At the r2SCAN level, 3C-SiC (F-43m) with Mg on 6.25% of the Si sites (3.0×10²¹ cm⁻³) (periodic array of neutral dopants, at the undoped r2SCAN lattice, no spin-orbit coupling) (remark: not checked against measurements; its carriers are neither clearly free nor bound) shows a magnetic moment per dopant of 2 μB, a magnetic moment on Mg of 0.06 μB and a magnetic moment on Mg's neighbors of 0.74 μB. According to r2SCAN, heavily thallium-doped 3C-SiC (F-43m) with 1.56% carbon-site substitution (7.6×10²⁰ cm⁻³) (periodic charge-neutral doping, pristine r2SCAN lattice constants, SOC not included) (remark: not checked against measurements; its carriers are neither clearly free nor bound) has a magnetic moment per dopant of 1.06 μB, a magnetic moment on Tl of 0.22 μB and a magnetic moment on Tl's neighbors of 0.19 μB. At the r2SCAN level, Ta-doped β-Ga2O3 (C2/m, 8.33% of Ga sites substituted, 3.2×10²¹ cm⁻³) (periodic supercell, dopant charge state q = 0, site next to 6 O, undoped r2SCAN cell parameters, site point group m, SOC not included) (remark: not checked against measurements; dopant states pin the Fermi level, so the carrier count is an estimate) shows a magnetic moment per dopant of 1.24 μB, a magnetic moment on Ta of 0.89 μB and a magnetic moment on Ta's neighbors of 0.01 μB. At the r2SCAN level, InGaZnO4 (R3m) containing 1.4×10²¹ cm⁻³ of Te_Ga defects (11.1% of Ga sites) (Ga–Zn layer-segregated crystal, periodically repeated neutral dopant, fixed undoped r2SCAN cell, mirror-only (m) site) (remark: not checked against measurements; another form is close in energy, and other methods may prefer it) shows a magnetic moment per dopant of 1 μB, a mean linear lattice strain if the cell were freed of 0.648 %, a lattice strain along c if the cell were freed of 0.130 %, a lattice strain perpendicular to c if the cell were freed of 0.907 %, a linear lattice strain per dopant density of 4.75 Å³ and a calculated change in the band gap from the dopants' lattice strain alone of -0.062 eV.